DFT results

- Pna2₁ CdP₂(010)/P4̄m2 HgCdTe₂(100) [zincblende (110)] interface: r²SCAN+rVV10 interface separation energy 0.47 J/m², smallest cross-interface atomic separation 2.43 Å, dipole potential step across the interface -0.92 eV
- junction between AgTaO₃ and PbSn₀.₇₅Ti₀.₂₅O₃ (substrate: PrScO₃(001)): a dielectric-dependent hybrid + spin-orbit coupling band offset VBM(AgTaO₃) − VBM(PbSn₀.₇₅Ti₀.₂₅O₃) 0.044 eV, calculated E_g(AgTaO₃) 3.173 eV, calculated E_g(PbSn₀.₇₅Ti₀.₂₅O₃) 3.453 eV